{"compound": "monoclinic niobium vanadium cobalt nitride Nb₂V₄Co₃N₃", "space_group": "#15", "method": "r2SCAN meta-GGA", "electrons per atom (filled shells, N 2p)": 4.1, "band centre from the Fermi level (filled shells, N 2p) [eV]": -6.25}